* amorphous In-Ga oxide (In:Ga = 3:1), In atom (bonded to 4 O; 3.55 Å from the defect) at an O vacancy holding two H (charge 0; as two H on metals; the missing O was bonded to 3 In and 1 Ga; nearest metals Ga at 2.1 Å, In at 2.2 Å, In at 2.2 Å, In at 2.3 Å and In at 3.6 Å): r2SCAN (remark: not checked against measurements; a learned potential made the glass; with the core hole its sign may differ) In 1s binding energy shift without final-state effects, relative to the In average in the defect-free film 0.14 eV, In 1s binding energy shift in the initial-state approximation, relative to the same atom without the defect -0.07 eV
* amorphous In-Ga oxide (In:Ga = 2:1), In atom (bonded to 6 O; 3.83 Å from the defect) at interstitial H (charge -1; as H on metal; nearest metals Ga at 1.6 Å, In at 2.3 Å, In at 2.9 Å, In at 3.5 Å and In at 3.6 Å): r2SCAN (remark: not checked against measurements; a learned potential made the glass; usually not the lowest form at this charge; includes a lasting rearrangement of the glass; without the cell's charged background, about 0.2 eV higher per unit of positive charge; with the core hole its sign may differ) In 1s binding energy shift without final-state effects, relative to the In average in the defect-free film 0.11 eV, In 1s binding energy shift in the initial-state approximation, relative to the same atom without the defect -0.02 eV
* amorphous In-Zn oxide (In:Zn = 5:1), In atom (bonded to 5 O; 3.29 Å from the defect) at interstitial H (charge -1; as a hydroxyl; nearest metals In at 2.6 Å, In at 2.6 Å, In at 2.7 Å, Zn at 2.9 Å and In at 2.9 Å): r2SCAN (remark: not checked against measurements; a learned potential made the glass; it may ionize in a larger cell; metals trap two of the electrons, and in HSE06 such forms are almost never as stable as charge +1; includes a lasting rearrangement of the glass; without the cell's charged background, about 0.2 eV higher per unit of positive charge; with the core hole its sign may differ) In 1s binding energy shift without final-state effects, relative to the In average in the defect-free film -0.10 eV, In 1s binding energy shift in the initial-state approximation, relative to the same atom without the defect 0.12 eV
* glassy InGaZnO4, In atom (bonded to 5 O; 3.75 Å from the defect) at interstitial H (charge -1; as H on metal; nearest metals In at 1.8 Å, In at 2.2 Å, Zn at 2.4 Å, Ga at 3.1 Å and Ga at 3.3 Å): r2SCAN (remark: not checked against measurements; a learned potential made the glass; usually not the lowest form at this charge; includes a lasting rearrangement of the glass; without the cell's charged background, about 0.2 eV higher per unit of positive charge; with the core hole its sign may differ) In 1s binding energy shift without final-state effects, relative to the In average in the defect-free film -0.12 eV, In 1s binding energy shift in the initial-state approximation, relative to the same atom without the defect 0.08 eV
* amorphous oxide of In and Zn in the atomic ratio 1:2, In atom (bonded to 6 O; to 5 O without the defect; 3.58 Å from the defect) at interstitial H (charge -1; as a hydroxyl; nearest metals In at 2.4 Å, Zn at 2.5 Å, Zn at 2.5 Å, In at 2.6 Å and Zn at 3.4 Å): r2SCAN (remark: not checked against measurements; a learned potential made the glass; it may ionize in a larger cell; metals trap two of the electrons, and in HSE06 such forms are almost never as stable as charge +1; without the cell's charged background, about 0.2 eV higher per unit of positive charge; with the core hole its sign may differ) In 1s binding energy shift without final-state effects, relative to the In average in the defect-free film -0.11 eV, In 1s binding energy shift in the initial-state approximation, relative to the same atom without the defect -0.27 eV